First-principles data

Compound	System	Theory	Remark	Result
reaction HN(CH3)2* → N(CH3)2* + H* on Al-terminated γ-TiAl(110) precovered with 8.8 C per nm²	1.37 nm² surface supercell	rev-vdW-DF2	not checked against measurements; the surface itself rearranges; the layer rearranges into a lower form than its reference; an adsorbed state may be short-lived; the layer has a lower arrangement that the search missed; may include a further rebuilding of the surface; the layer is metastable	surface reaction energy ΔE, each adsorbate in its own cell -0.91 eV
amorphous In-Ga-Zn-O (In:Ga:Zn = 1:3:6)	In atom (neighbours O at 2.13, 2.14, 2.19 and 2.22 Å; nearest metal Zn at 3.23 Å; 2.28 Å from the defect) with the most spin in its sphere at an O vacancy holding one H (charge 0; as H on metal; the missing O was bonded to 3 In and 1 Zn; nearest metals Zn at 2.3 Å, In at 2.3 Å, In at 2.3 Å, In at 2.6 Å and In at 3.0 Å)	LAK on r2SCAN geometries	not checked against measurements; a learned potential made the glass; it may ionize in a larger cell; the isotropic part lacks core polarization; this form is never the stable one in HSE06	isotropic hyperfine constant A_iso of ¹¹⁵In 4969 MHz; principal value of A(¹¹⁵In) with the smallest magnitude 4926 MHz; principal hyperfine parameter Aii of ¹¹⁵In (second largest in magnitude) 4933 MHz; A_max(¹¹⁵In) (hyperfine principal value of largest magnitude) 5048 MHz